First-principles data

## PdTeO3 [P21/m, No. 11], sheet, 2L
DFT-LDA results
electron affinity: 3.94 eV

## Fe3O4 [Amm2, No. 38], point defect B_Fe (site 1 of 2), site fraction 1/18
DFT (r2SCAN) results
substitution energy: 0.29 eV

## LaOs2B2 [Fddd, No. 70]
r2SCAN+SOC results
density of states within about 0.4 eV of the Fermi level: 0.433 states/eV per atom

## Sc3Al3SiN5 [Cm, No. 8], mid pair
hybrid DFT (HSE06) results
remark: doubtful: it includes the strain energy of another functional's geometry
interaction energy of the pair (negative for attraction): -4.088 eV